We ran r²SCAN+rVV10 on calcium yttrium selenide (Ca<sub>2</sub>YSe<sub>3</sub>) (Immm) and found that its reflectance at 450 nm is 13 %, its reflectance at 550 nm is 7 %, its reflectance at 633 nm is 4 % and its reflectance at 650 nm is 3 %.